Calculated properties

Crystal	Case	Functional	Remark	Transition level above valence band of amorphous InGaZnO4 (+2/+1) [eV]	Transition level above valence band of amorphous InGaZnO4 (+1/0) [eV]
an O vacancy with added N near the interface of amorphous Al2O3 on amorphous InGaZnO4	2.0 Å into the amorphous Al2O3 from interface 1	HSE	one site in one model; a metastable level; the glass itself may hold the carrier; includes a wider rearrangement of the stack; this method missed its lab check	2.15	1.91
N_O accompanied by added F near the interface of an a-SiO₂ layer on a-InGaZnO₄ (model #2)	1.5 Å into the a-InGaZnO₄ from interface 1	r²SCAN	one site in one model; a metastable level in HSE06; the glass itself may hold the carrier; includes a wider rearrangement of the stack; the same calculation in HSE06 missed its lab check	1.06	0.59